Calculated properties

According to BEEF-vdW, a Pb dopant on a Ni site (Pb_Ni) in cubic NiSi2 (space group Fm-3m, #225) (1-in-16 replacement) has an energy of substitution of 5.88 eV.
According to r2SCAN-L, a Pt dopant on a Ni site (Pt_Ni) in tetragonal Al5IrNiRu3 (space group P4mm, #99) (1-in-4 replacement) (remark: doubtful: it includes the strain energy of another functional's geometry) has an energy of substitution of -0.73 eV.
According to DFT (r2SCAN), Br substituting for S (site 2 of 3) in Cu2CdSiS4 (space group Pmn21) (1 in 16) has an energy of substitution of 1.91 eV.
At the MACE-MPA-0 (machine-learned potential) level, a Mn dopant on a Ge site (Mn_Ge) (site 1 of 2) in orthorhombic GeS2 (space group Fdd2, #43) (1-in-12 replacement) (remark: doubtful: it relaxed to a cell whose proportions differ from the given one's by over 8%) shows an energy of substitution of 0.41 eV.
At the r2SCAN+SOC level, an Au dopant on a Mg site (Au_Mg) (10-fold site) in tetragonal Al4BaMg8 (space group I4/mmm, #139) (1-in-32 replacement) (remark: doubtful: it includes the strain energy of another functional's geometry) shows an energy of substitution of -1.23 eV.
At the DFT (r2SCAN) level, an O dopant on a N site (O_N) in hexagonal Hf4N2SZn (space group P-6m2, #187) (1-in-8 replacement) shows an energy of substitution of -0.56 eV.
At the revTPSS level, a Bi dopant on a Sb site (Bi_Sb) in trigonal AsK2Pb2Sb (space group P3m1, #156) (1-in-4 replacement) (remark: doubtful: it includes the strain energy of another functional's geometry) shows an energy of substitution of 0.25 eV.
According to DFT (r2SCAN), an Ag dopant on a Mg site (Ag_Mg) (site 2 of 2) in tetragonal ordered Ba2.5Ca0.5Mg2 (space group P4/mmm, #123) (1-in-16 replacement) has an energy of substitution of -0.20 eV.
According to hybrid DFT (HSE06), a Ge dopant on a Bi site (Ge_Bi) in tetragonal BiLa3Sn4 (space group I4/mcm, #140) (1-in-4 replacement) has an energy of substitution of 0.15 eV.
According to SOGGA, a Ge dopant on a Sn site (Ge_Sn) in rhombohedral Au2PtSn3 (space group R-3c, #167) (1-in-12 replacement) (remark: doubtful: it includes the strain energy of another functional's geometry) has an energy of substitution of 0.53 eV.
According to SG4, an Al dopant on a Zn site (Al_Zn) (next to 8 Ca) in monoclinic AuCa6Zn5 (space group C2/m, #12) (1-in-15 replacement) (remark: doubtful: it includes the strain energy of another functional's geometry) has an energy of substitution of -0.03 eV.
At the hybrid DFT (HSE06) level, Sc substituting for Al (site 1 of 2) in YInAl4N6 (space group Cm) (1 in 12) shows an energy of substitution of 0.01 eV.